Calculated properties

Crystal; Symmetry; Functional; Result
BiThTe; P4/nmm; rev-vdW-DF2; "density 10.12 g/cm^3; signed distance to the hull of all other phases (positive above) -32 meV atom⁻¹; electronic DOS g(EF) 0.52 per eV per atom"
TcGe; P2₁3, #198; DFT-r2SCAN; ΔEf -0.16 eV/atom
Os₂MgSi₂; I4/mmm, #139; DFT-r2SCAN; magnetic moment 0.00 μB per atom
Ga₂GeS₄; P2, #3; DFT-HSE06; calculated band gap Eg 1.66 eV
Na₃POS₃; Cmc2₁, #36; r2SCAN+rVV10; magnetic moment 0.00 μB per atom
Be₂LiAs₂; P3̄m1, #164; DFT-r2SCAN; "density 3.74 g/cm^3; signed distance to the hull of all other phases (positive above) 54 meV atom⁻¹; cohesive energy 3.36 eV/atom; electronic DOS g(EF) 0.24 per eV per atom"
Zr3PbH; Pm-3m; DFT-r2SCAN; ΔEf -0.36 eV/atom
SnNaN; P6₃mc, #186; DFT-r2SCAN; magnetic moment 0.00 μB per atom